Computed values

With DD-r2SCAN + one-dimensional multiphonon theory with HSE06 coupling, we obtain for a V_N-Cd_Ga pair in wurtzite gallium mononitride (total magnetization (μB): 0 for q = +2, 1 for q = +1) (remark: one charge is never the lowest (negative U); from an extrapolated curve; other routes probably dominate; such values missed their lab check badly, and real capture can be far faster) a direct multiphonon-emission cross section for conduction-band electron capture at 300 K, q = +2 of 1.5e-22 cm².